Calculated properties

Cd4B6O13 (I-43m, cubic) by r²SCAN shifted to the HSE06 gap => refractive index in the long-wavelength limit 1.76, optical dielectric constant 3.08, RI at 589 nm 1.78, Abbe no. 45, direct absorption onset at α = 1 μm⁻¹ 4.73 eV, calculated absorption onset relative to the band gap 0.53 eV
AuLaTe2 (Pbcm, orthorhombic) by r²SCAN+rVV10 => stiffness matrix element C44 33.6 GPa, stiffness matrix element C55 12.8 GPa, stiffness matrix element C66 22.3 GPa
PaRb3Ge2O8 (P-3m1, trigonal) by r²SCAN => r2SCAN band gap without spin-orbit coupling 2.94 eV
Ti3La4O12 (P-1, triclinic) by r²SCAN shifted to the HSE06 gap => refractive index (589 nm, 57° from c) 2.06, refractive index for 589 nm light polarised at an angle of 21° to the a-axis 2.12, RI at 589 nm (vibration direction 37° from b) 2.13
Ir2WNb (P4/mmm, tetragonal) by r²SCAN => real part of the dielectric constant at a wavelength of 633 nm 11, imaginary part of the dielectric function at 633 nm 26
VTi4Si3 (I4/mcm, tetragonal) by r²SCAN => absorption cross section per unit volume of a small sphere in water from 400 to 700 nm 13 μm²/μm³, absorption cross section per unit volume of a small sphere in water from 700 to 1350 nm 5.8 μm²/μm³
Ba2NiPdIn4 (Amm2) by r²SCAN => unscreened Drude plasma energy 3.50 eV, lowest bare plasma energy over all polarisations 3.26 eV, position of the lowest plasmon resonance 10.44 eV, −ε1/ε2 at 633 nm 0.15, opaque-surface solar absorptance α_sol 43 %, light transmittance τv of a 10 nm layer 34 %
RbGaP4O12 (C2/m) by r²SCAN => atomic volume 14.8 Å3/atom
Rh4NiY5 (P4/mmm, tetragonal) by r²SCAN => interband ε2 at 3 eV 10, interband ε2 at 5 eV 8.8
BiRb4F (Cmcm, orthorhombic) by r²SCAN+rVV10 => Bader volume averaged over Rb sites 32.4 Å³, Bader volume averaged over Bi sites 80.7 Å³, Bader volume averaged over F sites 17.8 Å³
AmNiLiF6 (P-31c, trigonal) by r²SCAN+U => magnetization M 0.44 Bohr magnetons per atom
GaTl2KI4 (P2/m, monoclinic) by r²SCAN+rVV10 => atomic volume 40.4 Å3/atom
MoSbOF9 (P21/c) by r²SCAN+rVV10 => Mo 4d electron count per atom (filled states) 3.1, centre of gravity of the occupied Mo 4d states with respect to the top of the valence band -3.70 eV, Sb 5s electron count per atom (filled states) 0.6, centre of gravity of the occupied Sb 5s states with respect to the top of the valence band -7.02 eV, Sb 5p electron count per atom (filled states) 0.8, centre of gravity of the occupied Sb 5p states with respect to the top of the valence band -3.61 eV
HgRb2F6 (Fm-3m, cubic) by r²SCAN => Bader volume averaged over Rb sites 25.5 Å³, Bader volume averaged over Hg sites 13.5 Å³, Bader volume averaged over F sites 16.4 Å³
Au3Ta (P4/mmm, tetragonal) by r²SCAN => unscreened Drude plasma energy 6.53 eV, lowest bare plasma energy over all polarisations 5.15 eV, position of the lowest plasmon resonance 11.76 eV, −ε1/ε2 at 633 nm 0.57, opaque-surface solar absorptance α_sol 34 %, light transmittance τv of a 10 nm layer 31 %
VSrI4 (C2/m, monoclinic) by r²SCAN+U+rVV10 shifted to the HSE06 gap => refractive index in the long-wavelength limit 1.99, optical dielectric constant 3.95, RI at 589 nm 2.05, long-wavelength refractive-index anisotropy 0.038, birefringence Δn at 589 nm 0.046, Abbe no. 24